Relaxed structures from a DFT study of atomic H adsorbed on Al/Rh-terminated RhAl(110) precovered with 7.9 H per nm²

They can include metastable forms and reference structures, such as a clean host or a free molecule. Learned potentials proposed many of the starting structures, and made any amorphous part.

A slab (Al32H9Rh32), relaxed in rev-vdW-DF2 with the first 32 atoms held:
73
Lattice="10.3569 0 0 -3.4523 9.7646 0 0 0 20" pbc="T T F"
Rh 0.863 1.221 6
Al 3.452 1.221 6
Rh 6.042 1.221 6
Al 8.631 1.221 6
Al 0 3.662 6
Rh 2.589 3.662 6
Al 5.178 3.662 6
Rh 7.768 3.662 6
Rh -0.863 6.103 6
Al 1.726 6.103 6
Rh 4.315 6.103 6
Al 6.905 6.103 6
Al -1.726 8.544 6
Rh 0.863 8.544 6
Al 3.452 8.544 6
Rh 6.042 8.544 6
Al 0 0 8.114
Rh 2.589 0 8.114
Al 5.178 0 8.114
Rh 7.768 0 8.114
Rh -0.863 2.441 8.114
Al 1.726 2.441 8.114
Rh 4.315 2.441 8.114
Al 6.905 2.441 8.114
Al -1.726 4.882 8.114
Rh 0.863 4.882 8.114
Al 3.452 4.882 8.114
Rh 6.042 4.882 8.114
Rh -2.589 7.324 8.114
Al 0 7.324 8.114
Rh 2.589 7.324 8.114
Al 5.179 7.324 8.114
Rh 0.891 1.203 10.205
Al 3.457 1.236 10.249
Rh 6.036 1.22 10.191
Al 8.633 1.208 10.221
Al 0.011 3.663 10.219
Rh 2.589 3.665 10.214
Al 5.191 3.66 10.25
Rh 7.786 3.651 10.198
Rh -0.869 6.108 10.194
Al 1.732 6.107 10.223
Rh 4.32 6.095 10.217
Al -1.737 8.537 10.248
Al 3.453 8.533 10.224
Rh 6.045 8.542 10.21
Rh 0.818 8.576 10.238
Al 6.905 6.094 10.253
Rh 4.357 2.435 12.326
Rh 9.493 2.436 12.267
Rh 0.89 4.861 12.277
Rh 2.627 7.292 12.27
Rh 7.755 7.309 12.334
Rh 4.352 9.731 12.278
Rh 2.577 0.014 12.426
Al 10.333 0.014 12.396
Al 6.954 2.395 12.404
Al 1.706 2.466 12.392
Al -1.667 4.841 12.402
Rh 6.092 4.843 12.358
Al 3.449 4.889 12.445
Al 0.085 7.246 12.356
Al 5.175 7.304 12.441
Al 1.838 9.714 12.367
H 3.978 0.892 13.324
H -1.238 8.18 13.311
H 4.87 3.892 13.399
H 7.276 5.862 13.393
H 1.841 7.839 13.621
H 7.083 0.419 13.684
H 1.742 0.623 13.68
H -0.314 2.041 13.743
H 0.192 5.384 13.673

A slab (Al32H9Rh32), relaxed in rev-vdW-DF2 with the first 32 atoms held:
73
Lattice="10.3569 0 0 -3.4523 9.7646 0 0 0 20" pbc="T T F"
Rh 0.863 1.221 6
Al 3.452 1.221 6
Rh 6.042 1.221 6
Al 8.631 1.221 6
Al 0 3.662 6
Rh 2.589 3.662 6
Al 5.178 3.662 6
Rh 7.768 3.662 6
Rh -0.863 6.103 6
Al 1.726 6.103 6
Rh 4.315 6.103 6
Al 6.905 6.103 6
Al -1.726 8.544 6
Rh 0.863 8.544 6
Al 3.452 8.544 6
Rh 6.042 8.544 6
Al 0 0 8.114
Rh 2.589 0 8.114
Al 5.178 0 8.114
Rh 7.768 0 8.114
Rh -0.863 2.441 8.114
Al 1.726 2.441 8.114
Rh 4.315 2.441 8.114
Al 6.905 2.441 8.114
Al -1.726 4.882 8.114
Rh 0.863 4.882 8.114
Al 3.452 4.882 8.114
Rh 6.042 4.882 8.114
Rh -2.589 7.324 8.114
Al 0 7.324 8.114
Rh 2.589 7.324 8.114
Al 5.179 7.324 8.114
Rh 0.87 1.216 10.202
Al 3.459 1.216 10.235
Rh 6.05 1.227 10.2
Al 8.64 1.214 10.226
Al -0.008 3.651 10.233
Rh 2.57 3.667 10.229
Al 5.171 3.667 10.244
Rh 7.764 3.652 10.2
Rh -0.852 6.098 10.207
Al 1.73 6.1 10.248
Rh 4.304 6.12 10.229
Al 6.911 6.098 10.235
Al -1.718 8.538 10.235
Rh 0.871 8.535 10.207
Rh 6.048 8.539 10.202
Al 3.459 8.555 10.233
Al 5.195 0.014 12.335
Rh 7.799 0.014 12.322
Al 1.749 2.4 12.348
Rh 4.333 2.433 12.341
Rh 9.491 2.407 12.321
Rh 6.055 4.867 12.341
Al 8.623 4.862 12.334
Rh -2.567 7.314 12.325
Al 5.226 7.315 12.347
Rh -0.847 9.747 12.325
Al 6.913 2.435 12.386
Rh 0.864 4.853 12.369
Al 3.457 4.879 12.412
Al 0.055 7.285 12.394
Rh 2.619 7.333 12.369
Al -3.433 9.751 12.379
H 0.418 3.349 13.335
H 3.887 8.252 13.336
H 3.113 1.45 13.383
H 8.266 1.478 13.415
H 5.527 3.415 13.403
H 6.577 6.347 13.383
H -1.292 8.239 13.376
H 0.224 5.591 13.681
H 1.711 7.695 13.681

A slab (Al32H9Rh32), relaxed in rev-vdW-DF2 with the first 32 atoms held:
73
Lattice="10.3569 0 0 -3.4523 9.7646 0 0 0 20" pbc="T T F"
Rh 0.863 1.221 6
Al 3.452 1.221 6
Rh 6.042 1.221 6
Al 8.631 1.221 6
Al 0 3.662 6
Rh 2.589 3.662 6
Al 5.178 3.662 6
Rh 7.768 3.662 6
Rh -0.863 6.103 6
Al 1.726 6.103 6
Rh 4.315 6.103 6
Al 6.905 6.103 6
Al -1.726 8.544 6
Rh 0.863 8.544 6
Al 3.452 8.544 6
Rh 6.042 8.544 6
Al 0 0 8.114
Rh 2.589 0 8.114
Al 5.178 0 8.114
Rh 7.768 0 8.114
Rh -0.863 2.441 8.114
Al 1.726 2.441 8.114
Rh 4.315 2.441 8.114
Al 6.905 2.441 8.114
Al -1.726 4.882 8.114
Rh 0.863 4.882 8.114
Al 3.452 4.882 8.114
Rh 6.042 4.882 8.114
Rh -2.589 7.324 8.114
Al 0 7.324 8.114
Rh 2.589 7.324 8.114
Al 5.179 7.324 8.114
Rh 0.868 1.225 10.196
Al 3.465 1.217 10.238
Rh 6.073 1.205 10.238
Al 8.648 1.229 10.232
Al -0.002 3.666 10.231
Rh 2.593 3.657 10.205
Al 5.18 3.659 10.237
Rh 7.764 3.664 10.207
Rh -0.865 6.098 10.203
Al 1.707 6.094 10.234
Rh 4.284 6.118 10.226
Al 6.898 6.102 10.238
Al -1.723 8.542 10.229
Rh 0.866 8.544 10.207
Al 3.452 8.546 10.245
Rh 6.042 8.541 10.201
Al 0.025 0.012 12.321
Rh 4.336 2.414 12.347
Rh -0.836 2.453 12.323
Rh 0.831 4.876 12.333
Al 3.467 4.855 12.331
Rh 6.054 4.882 12.338
Rh -2.566 7.306 12.329
Rh -0.844 9.752 12.326
Al 1.739 2.436 12.356
Al 6.893 2.468 12.374
Al 8.624 4.872 12.404
Al -0.014 7.316 12.361
Rh 2.579 7.326 12.369
Al 5.166 7.336 12.386
Al 1.739 9.747 12.421
Rh 4.364 9.754 12.369
H 8.243 1.518 13.336
H 2.146 5.811 13.326
H 3.146 1.431 13.386
H 0.375 3.39 13.401
H 4.864 3.877 13.377
H 6.568 6.365 13.377
H -2.072 8.772 13.363
H 2.086 8.096 13.721
H 4.959 8.994 13.69

A slab (Al32H9Rh32), relaxed in rev-vdW-DF2 with the first 32 atoms held:
73
Lattice="10.3569 0 0 -3.4523 9.7646 0 0 0 20" pbc="T T F"
Rh 0.863 1.221 6
Al 3.452 1.221 6
Rh 6.042 1.221 6
Al 8.631 1.221 6
Al 0 3.662 6
Rh 2.589 3.662 6
Al 5.178 3.662 6
Rh 7.768 3.662 6
Rh -0.863 6.103 6
Al 1.726 6.103 6
Rh 4.315 6.103 6
Al 6.905 6.103 6
Al -1.726 8.544 6
Rh 0.863 8.544 6
Al 3.452 8.544 6
Rh 6.042 8.544 6
Al 0 0 8.114
Rh 2.589 0 8.114
Al 5.178 0 8.114
Rh 7.768 0 8.114
Rh -0.863 2.441 8.114
Al 1.726 2.441 8.114
Rh 4.315 2.441 8.114
Al 6.905 2.441 8.114
Al -1.726 4.882 8.114
Rh 0.863 4.882 8.114
Al 3.452 4.882 8.114
Rh 6.042 4.882 8.114
Rh -2.589 7.324 8.114
Al 0 7.324 8.114
Rh 2.589 7.324 8.114
Al 5.179 7.324 8.114
Rh 0.878 1.21 10.193
Al 3.457 1.244 10.236
Rh 6.036 1.224 10.193
Al 8.634 1.2 10.226
Rh 7.785 3.648 10.2
Al 0.006 3.659 10.216
Rh 2.588 3.67 10.205
Al 5.187 3.663 10.248
Rh -0.871 6.111 10.193
Al 1.723 6.112 10.225
Rh 4.315 6.101 10.219
Al 3.45 8.535 10.229
Rh 6.062 8.524 10.238
Rh 0.831 8.575 10.225
Al 6.905 6.08 10.251
Al -1.727 8.544 10.251
Rh 2.594 0.027 12.346
Rh 9.485 2.414 12.269
Rh 4.347 2.458 12.325
Rh 0.878 4.844 12.264
Rh 2.592 7.278 12.279
Rh 4.34 9.723 12.285
Al 0.003 0.018 12.448
Al 6.943 2.39 12.408
Al 1.713 2.464 12.374
Al -1.668 4.838 12.384
Rh 6.107 4.819 12.353
Al 3.443 4.895 12.439
Rh -2.549 7.31 12.364
Al 0.036 7.284 12.418
Al 5.138 7.32 12.418
Al 1.818 9.717 12.363
H 3.937 0.885 13.306
H 6.548 6.342 13.323
H 4.874 3.887 13.401
H 1.698 0.35 13.674
H 7.01 0.365 13.675
H -0.319 1.853 13.701
H 0.113 5.241 13.662
H -1.573 7.146 13.68
H 1.772 7.702 13.651

A slab (Al32H9Rh32), relaxed in rev-vdW-DF2 with the first 32 atoms held:
73
Lattice="10.3569 0 0 -3.4523 9.7646 0 0 0 20" pbc="T T F"
Rh 0.863 1.221 6
Al 3.452 1.221 6
Rh 6.042 1.221 6
Al 8.631 1.221 6
Al 0 3.662 6
Rh 2.589 3.662 6
Al 5.178 3.662 6
Rh 7.768 3.662 6
Rh -0.863 6.103 6
Al 1.726 6.103 6
Rh 4.315 6.103 6
Al 6.905 6.103 6
Al -1.726 8.544 6
Rh 0.863 8.544 6
Al 3.452 8.544 6
Rh 6.042 8.544 6
Al 0 0 8.114
Rh 2.589 0 8.114
Al 5.178 0 8.114
Rh 7.768 0 8.114
Rh -0.863 2.441 8.114
Al 1.726 2.441 8.114
Rh 4.315 2.441 8.114
Al 6.905 2.441 8.114
Al -1.726 4.882 8.114
Rh 0.863 4.882 8.114
Al 3.452 4.882 8.114
Rh 6.042 4.882 8.114
Rh -2.589 7.324 8.114
Al 0 7.324 8.114
Rh 2.589 7.324 8.114
Al 5.179 7.324 8.114
Rh 0.869 1.217 10.205
Al 3.456 1.222 10.237
Rh 6.04 1.218 10.199
Al 8.631 1.22 10.232
Al 0.008 3.661 10.238
Rh 2.593 3.662 10.208
Al 5.181 3.655 10.235
Rh 7.776 3.662 10.199
Rh -0.902 6.129 10.247
Al 1.726 6.098 10.236
Rh 4.313 6.097 10.206
Al 6.893 6.099 10.242
Rh 0.868 8.54 10.202
Al 3.455 8.54 10.232
Rh 6.057 8.535 10.218
Al -1.723 8.556 10.24
Rh 2.593 0.022 12.329
Rh 7.758 0.008 12.322
Rh -0.86 2.433 12.335
Rh 4.335 2.433 12.342
Al -1.705 4.842 12.341
Rh 0.893 4.86 12.338
Rh 6.053 4.854 12.322
Al 0.044 7.316 12.326
Rh 2.618 7.308 12.34
Al 0.017 0.018 12.353
Al 1.74 2.439 12.392
Al 6.914 2.435 12.375
Al 3.453 4.882 12.399
Al 5.154 7.311 12.353
Al 1.736 9.761 12.356
Rh 7.737 7.342 12.457
H -1.266 8.243 13.345
H 8.998 0.931 13.382
H 3.814 0.979 13.393
H -0.337 3.89 13.386
H 4.826 3.907 13.401
H 7.34 5.759 13.36
H 1.403 6.33 13.377
H 3.129 8.776 13.383
H 6.863 7.949 13.685
